DFT results

compound  space group  case  theory  remark  ΔH<sub>f</sub> [eV/atom]  experimental value
Cu<sub>4</sub>RhMo  F-43m  -  r²SCAN  -  0.11  -
Cd<sub>4</sub>SSe<sub>3</sub>  R3m  -  LDA  -  -0.56  -
ScPdAs  F-43m  -  LDA  -  -1.10  -
Bi<sub>2</sub>PbS<sub>4</sub>  R-3m  -  r2SCAN+rVV10+SOC  -  -0.43  -
PtPdNa<sub>4</sub>H<sub>4</sub>  Cmmm  -  r2SCAN+SOC  -  -0.34  -
ScLuCsF<sub>7</sub>  Amm2  -  LDA  doubtful: it includes the strain energy of another functional's geometry  -4.01  -
Li<sub>2</sub>KCsTe<sub>2</sub>  P-3m1  -  PBEsol+D3(BJ)  -  -1.05  -
Mg<sub>5</sub>Cd<sub>2</sub>O<sub>7</sub>  R3m  -  HSE06  doubtful: it includes the strain energy of another functional's geometry  -2.16  -
Lu4S4TeSe  C2/m  -  r2SCAN+D4+SOC  -  -2.20  -
NbSnS<sub>3</sub>Se  P3m1  -  LDA  -  -0.73  -
Ga<sub>2</sub>CuPt<sub>2</sub>  P-3m1  -  RPA@r2SCAN  -  -0.49  -
Al<sub>2</sub>In<sub>3</sub>As<sub>2</sub>Sb<sub>3</sub>  Imm2  -  PBEsol  -  -0.13  -
CaGeTe<sub>2</sub>  P4/mmm  -  PBEsol  -  -0.82  -
GaAlAsBi  R3m  -  HSE06  doubtful: it includes the strain energy of another functional's geometry  -0.22  -
GaIr<sub>3</sub>  P4/mmm  -  r²SCAN  -  -0.12  -
Ta<sub>2</sub>O<sub>5</sub>  Cmmm  Cmmm symmetry prior to relaxation  r²SCAN  -  -3.07  Ta2O5 (β, orthorhombic): formation enthalpy -2047.3 kJ/mol
Co<sub>6</sub>GdLaB<sub>4</sub>  P6/mmm  -  MACE-MPA-0 (machine-learned potential)  -  -0.41  -
In<sub>2</sub>Cu  Fm-3m  -  r²SCAN  -  -0.07  -
Zn<sub>5</sub>Sc  F-43m  -  r²SCAN  -  -0.13  -
MoGeAs  P3212  -  r2SCAN+rVV10  -  0.12  -
WMoSn  I4/mmm  -  SevenNet-0 (machine-learned potential)  doubtful: it relaxed to a cell whose proportions differ from the given one's by over 8%  0.06  -
W<sub>2</sub>TaCN<sub>2</sub>  Amm2  -  PBEsol  -  -0.55  -
Cs2KRhH6  Fm-3m  -  r2SCAN+rVV10  -  -0.41  -
V2MoIr  P4/mmm  -  HSE06  -  -0.41  -